DFT results

Within a calculation of Eu²⁺'s light (r2SCAN+U ΔSCF and a learned potential's force constants), strontium chlorapatite (Sr₅(PO₄)₃Cl) is found to have a full width at half maximum of Eu2+ emission (300 K) of 217 meV.